DFT results

1. amorphous Si3N4 with 4.3 NH2 and 4.3 NH per nm², reaction CoCp(CO)2 → Co(C5H5)(CO)* + CO (CoCp(CO)2 = dicarbonyl(cyclopentadienyl)cobalt), 1.16 nm² cell: r2SCAN+rVV10 (remark: its edge-sharing tetrahedra may be unusually reactive; one patch of a glass that a learned potential made; the slab has a lower form) length of the new Co-N bond in the product 1.98 Å